With r²SCAN on HSE06 geometries, we obtain for a nearest-neighbor Li_Zn–V_O pair in ZnGaInO4 (space group P2/m, no. 10) (Ga and Zn ordered in rows, charge 0, spin 1/2, on the O site with 3 In and 1 Zn at a mean 2.12 Å, about Cs symmetry) (remark: this charge is never the stable one) a net spin magnetization summed over all Ga sites of 0.02 electrons, a net spin magnetization summed over all In sites of 0.45 electrons, a net spin magnetization summed over all Li sites of 0.04 electrons, a net spin magnetization summed over all O sites of 0.48 electrons and a net spin magnetization summed over all Zn sites of 0.02 electrons.